First-principles data

Li2Sr6Cr2ON8 (P-1) by r2SCAN → dE_g/dP 12.8 meV/GPa, calculated band gap volume deformation potential -1.01 eV, calculated hydrostatic deformation potential of the lowest direct gap (dE/d ln V) -1.05 eV, bulk modulus of elasticity 79.3 GPa